{"compound": "SiHCl3 adsorbed on fluorinated anatase TiO2(101), with 5.2 terminal F and 5.2 bridging F per nm²", "system": "intact molecule, surface coverage 0.86 nm^-2", "method": "r²SCAN+rVV10", "shortest adsorbate-surface Cl(ads)···Ti(surf) contact (non-bonded) [angstrom]": 4.16, "largest adsorption-induced change in Si-Cl bond length [angstrom]": 0.004, "largest adsorption-induced change in Si-H bond length [angstrom]": 0.000}